At the r2SCAN+rVV10 level, Rb2Hg(CN)4 [Fd-3m] shows a computed direct gap Eg^dir of 6.39 eV and a computed Eg^SOC of 6.31 eV.